First-principles data

* rock salt scandium nitride: optB88-vdW (remark: doubtful: so small a gap may close between the k-points) calculated energy gap 0.02 eV; vs measured: band gap 0.9 eV